Simulation summary

- the third transition state in the aqueous cleavage of the Ta-O bond of TaO(OH)2-OTaO(OH)2 (a cluster model of Ta2O5) by HF, 3 further explicit waters, etchant at 1 mol/L, a path on which the metal first binds the new group; at this point: Ta-O breaks: B3LYP-D4/C-PCM Ta-O bond distance (bond to the leaving group) 3.236 Å, imaginary-mode frequency νi (magnitude) 51 1/cm
- atomic H adsorbed on Al-terminated θ-CuAl2(001) precovered with 6.8 CH3 per nm², surface cell area 1.46 nm²: RPBE//rev-vdW-DF2 (remark: the same calculation in rev-vdW-DF2 missed its lab check on clean surfaces; the surface itself rearranges) reaction energy of formation from gaseous H₂ 0.07 eV, ΔE_ads relative to the clean surface (positive = weaker adsorption) 0.10 eV
- the gas-phase dissociative ionization e⁻ + MoO2Cl(NH2) → MoO2(NH2)⁺ + Cl + 2 e⁻: r2SCAN-D4//ωB97X-D3(BJ) (remark: not checked against measurements) thermodynamic threshold (T = 0 K) 12.86 eV
- pair of neutral Na and K atoms in vacuum, lowest state found, referenced to the free atoms: scalar-relativistic LDA (remark: not checked against measurements) interaction energy at a separation of 0.125 Å 10532.7 eV, interaction energy at a separation of 0.15 Å 7714.7 eV, interaction energy at a separation of 0.2 Å 4477.4 eV, interaction energy at a separation of 0.25 Å 2807.5 eV, interaction energy at a separation of 0.3 Å 1883.4 eV, interaction energy at a separation of 0.35 Å 1341.4 eV
- methylated amorphous SiO₂ with 2.8 Si-CH₃/nm² and 1.4 OH/nm² (model of SiOCH), RuO4 adsorbed on a full inhibitor layer of pivalic acid (bound by tBuCOOH + OH* → C5H9O2* + H2O; 0.7 per nm²), 1.45 nm² supercell: transition-state theory on rev-vdW-DF2//r2SCAN+rVV10 (remark: not checked against measurements; one patch of a glass that a learned potential made; the slab may have a lower form; with estimated vibrations) kB T² d ln k_des/dT for molecular desorption at 250 °C 0.35 eV, log10 of the molecular desorption rate constant in s⁻¹ at 150 °C 11.3, log10 of the molecular desorption rate constant in s⁻¹ at 250 °C 12.1, log10 of the molecular desorption rate constant in s⁻¹ at 350 °C 12.6
- the gas-phase reaction Sn(OH)3 → Sn(OH)2 + OH: PBE0-D3(BJ) interatomic distance from tin to the oxygen atom of the leaving ligand in the reactant 1.972 Å, summed Wiberg-Mayer bond order to the departing ligand 0.80, relaxed bond force constant k_relaxed for the bond that dissociates 283 N/m, Bader charge of the leaving ligand in the reactant -0.60 e, unrelaxed electronic dissociation energy 208 kJ mol⁻¹
- amorphous InGaZnO4 of low density (5.24 g/cm³), Zn atom (bonded to 4 O; 3.19 Å from the defect) at an O vacancy holding two H (charge +2; as one H on metal and a hydroxyl; the missing O was bonded to 2 Ga and 2 Zn; nearest metals Ga at 1.8 Å, Ga at 1.9 Å, Zn at 2.6 Å, Zn at 3.4 Å and Zn at 3.6 Å): r²SCAN (remark: not checked against measurements; a learned potential made the glass; includes a lasting rearrangement of the glass; without the cell's charged background, about 0.2 eV higher per unit of positive charge; with the core hole its sign may differ) Zn 1s BE shift (initial state only) vs. mean Zn BE of the defect-free film 0.18 eV, Zn 1s binding energy shift in the initial-state approximation, relative to the same atom without the defect 0.14 eV
- GaAs (F4̄3m, #216), Si_As at the (111) extrinsic stacking fault, charge state -1: HSE06 on r2SCAN geometries (VASP) (remark: not checked against measurements; uncertain by about 0.005 eV from the potential step across the fault) dopant segregation energy at the site closest to the fault plane, taken from the side of the polar fault with the lower dopant energy, negative values meaning segregation is favored 0.008 eV, dopant segregation energy at the most favorable site near the fault, taken from the side of the polar fault with the lower dopant energy, negative values meaning segregation is favored 0.005 eV
- aqueous cleavage of the Si-Si bond of SiH-Si at a corner of a ten-atom cage cut from silicon and capped with H, as on a (111) face (a cluster model of silicon) by HF, plus 3 explicit H2O, etchant conc. 1 M, proceeding associatively: ωB97M-V/C-PCM//B3LYP-D4 (remark: this method missed its lab check; a structure keeps a stray imaginary mode) Gibbs free energy change for forming the intermediate adduct from the separated reactants at 25 °C 100.9 kJ mol⁻¹
- Ba-doped, O-deficient tetragonal ZrO₂ (P42/nmc) with Ba on 3.12% of cation sites and compensating vacancies on 1.56% of O sites, epitaxially strained to the (111) plane of the polar phase at -1% biaxial strain, in its own lowest-energy orientation, single Zr₃₁BaO₆₃ SQS: r2SCAN+rVV10 V per cation 33.93 Å^3, mean of the two in-plane normal stresses (positive in tension) -0.8 GPa
- non-crystalline In-Zn oxide of metal composition In:Zn = 2:1, O atom (bonded to 3 In and 1 Zn at 2.01 to 2.50 Å), defect-free quenched configuration #1: r²SCAN (remark: such values missed their lab check; a learned potential made the glass) ¹⁷O NMR quadrupolar coupling parameter C_Q 2.71 MHz, quadrupolar asymmetry 0.36
- amorphous Al2O3 with 7.2 OH per nm², reaction MoF6 → MoF5* + F* at a full inhibitor layer of butylphosphonic acid (bound by BuPO3H2 + OH* → PC4H10O3* + H2O; 5.4 per nm²), less one molecule per cell,, 1.11 nm² cell: rev-vdW-DF2//r2SCAN+rVV10 (remark: not checked against measurements; a higher saddle may lie on the way; an unconfirmed saddle; one patch of a glass that a learned potential made; the reference layer relaxed to a lower form; the slab has a lower form) transition-state energy referenced to the reactants at infinite separation 0.59 eV, ΔE‡ (from the adsorbed state) 1.23 eV, increase in TS energy caused by the inhibitor, relative to the uninhibited surface, each at its best site 2.02 eV
- amorphous phase of In-Ga-Zn-O with 1:4:1 cation stoichiometry, O atom (bonded to 1 In and 2 Ga at 1.83 to 2.14 Å) (the 2nd highest in coupling of 3 such), defect-free quenched configuration #2: r2SCAN with semicore states (remark: such values missed their lab check; a learned potential made the glass) ¹⁷O NMR quadrupolar coupling parameter C_Q 6.26 MHz
- clean Si(100) p(2×2) with asymmetric dimers, etch step (*Si)2(*SiBr)SiBr → the surface without it + SiBr2(g) (SiBr2 leaving, with its neighbour's Br; once the site has reacted with 1 Br2), 1.18 nm² surface cell: r2SCAN+rVV10 (remark: it's only for a move to another site; the saddle covers only part of the step; the saddle may be that of another motion) ZPE correction to the activation energy -0.07 eV
- Ir (Fm-3m), free-standing 3.08 nm thick (100) film, 16 atomic layers, 300 K, current along [011]: RPBE on rescaled r2SCAN geometries (remark: not checked against measurements) ballistic conductance per unit width 65.7 G₀/nm, G_ballistic/A 1.64 ×10¹⁵ S/m², per-area ballistic conductance ratio (G/A)/(G/A)_bulk 0.821, electrical conductivity normalized to the bulk value for the same constant relaxation time 0.693
- Sr-site-substituted SrZrO₃ in the perovskite structure (4 Ca per 8 f.u.), one quasi-random cell, stress-free, space group Pm, pseudocubic axes a ≤ b ≤ c, single domain at 0 K and fixed strain: r2SCAN+rVV10 with PBEsol's Born charges and ε∞ (remark: this method missed its lab check; the perovskite cell's tilts and polarity may come from its cation order; the cell is polar, so this may be a frozen ferroelectric's response) orientationally averaged static dielectric constant 35.5, static k-value in the a direction 43.3, static dielectric constant along b 34.1, static permittivity εc 29.2